GaAlSb2 (P-4m2), interstitial Pd, an ordered alloy by DD-RSH-CAM (remark: a lower state may be missing; a further charge may be stable; this method missed its lab check) => single stable charge state of the dopant 0.00 e